Calculated properties

rhombohedral AlRuBiLaO6 (R3), under an applied pressure of 6 GPa
functional: DFT-PBEsol
remark: without LO-TO splitting
highest optical phonon frequency at Γ: 739 cm⁻¹

monoclinic GeC2O4 (C2/c)
functional: r²SCAN+rVV10
remark: without LO-TO splitting
highest optical phonon frequency at Γ: 1693 cm⁻¹

tetragonal HfCu2Si2 (hafnium copper silicide) (I4/mmm)
functional: DFT-PBEsol
remark: without LO-TO splitting
highest optical phonon frequency at Γ: 541 cm⁻¹

FrPtF6 (R-3m), +2% biaxial strain in the (0001) plane, other dimensions held
functional: DFT-PBEsol
remark: without LO-TO splitting
highest optical phonon frequency at Γ: 623 cm⁻¹

rhombohedral Ba4MgSe5 (barium magnesium selenide) (R-3m)
functional: SevenNet-l3i5 (machine-learned potential)
remark: without LO-TO splitting
highest optical phonon frequency at Γ: 190 cm⁻¹

tetragonal CdSr2O2ClBr (I4mm)
functional: DFT (r2SCAN)
remark: without LO-TO splitting
highest optical phonon frequency at Γ: 572 cm⁻¹

CaCuSb (P63/mmc)
functional: HISS
remark: without LO-TO splitting
highest optical phonon frequency at Γ: 228 cm⁻¹

tetragonal intermetallic MgIrGa (I4mm)
functional: hybrid DFT (HSE06)
remark: doubtful: differences from other cells or methods may come from unequal k-meshes, smearings or other settings; without LO-TO splitting
highest optical phonon frequency at Γ: 329 cm⁻¹

tetragonal ScAlN2 (scandium aluminum nitride) (P4/mmm), (001) biaxial strain, ε = -0.8%
functional: DFT (r2SCAN)
remark: without LO-TO splitting
highest optical phonon frequency at Γ: 649 cm⁻¹

rhombohedral BaSn2N2 (barium tin nitride) (R-3m)
functional: DFT (LDA)
remark: without LO-TO splitting
highest optical phonon frequency at Γ: 429 cm⁻¹

rhombohedral intermetallic Ag5Pd (R32), in the Ag5In lattice
functional: DFT-PBEsol
remark: without LO-TO splitting
highest optical phonon frequency at Γ: 158 cm⁻¹

rhombohedral NaLi2MoF6 (sodium lithium molybdenum fluoride) (R-3), -3% [0001] uniaxial strain
functional: DFT-PBEsol
remark: without LO-TO splitting
highest optical phonon frequency at Γ: 532 cm⁻¹